According to r2SCAN+rVV10, the reaction O-H* + O-Ta(NMe2)4* → (O)2Ta(NMe2)3* + HNMe2 (later ligand exchange; following O-H* + Ta(NMe2)5 → O-Ta(NMe2)4* + HNMe2; the grafted Ta is bonded to one O of the surface) on hydroxylated α-Al2O3(0001) with 15.3 bridging OH per nm² (lateral cell size 1.37 nm²) (remark: charges from the smooth valence density) has a Bader charge of the reacting Ta atom at the transition state of 2.68 e and a Bader charge of the reacting N atom at the transition state of -1.24 e.